At the rVV10 level, SnCdSeTe (P63mc, no. 186) (remark: without LO-TO splitting) shows an ω_max(Γ) of 180 1/cm.

According to hybrid DFT (HSE06), NbCr2C2N (Amm2) (on the lattice of NbW2C2N) (remark: without LO-TO splitting) has an ω_max(Γ) of 573 1/cm.